DFT results

crystal & symmetry & case & functional & remark & result \\
\hline
*TaF5 → *TaF4 + *F on TaSi2(10-12) (Si-terminated) & - & - & harmonic transition-state theory on optB88-vdW//rev-vdW-DF2 & the same calculation in rev-vdW-DF2 missed its lab check on barriers; the barrier may be too low, as DFT didn't follow the whole path & log10 k_fwd (s⁻¹) at 200 °C 7.1; log10 k_fwd (s⁻¹) at 300 °C 7.9; log10 k_fwd (s⁻¹) at 400 °C 8.5; base-10 logarithm of the per-site reverse rate constant in s⁻¹ at 300 °C and unit coverages 5.7; log₁₀ of the surface reaction probability per collision from the gas phase at 300 °C -1.2 \\
cubic C & Fd-3m & (111) CTB, under 3% compressive strain along the plane's normal, counting the work against that constant stress & PBEsol on r²SCAN geometries & not checked against measurements & planar fault energy 222 mJ/m² \\